Calculated properties

[HSE06 hybrid DFT] ErCu2Si2 in I4/mmm, (100) surface, 5.9 Å film (remark: doubtful): workfunction = 4.19 eV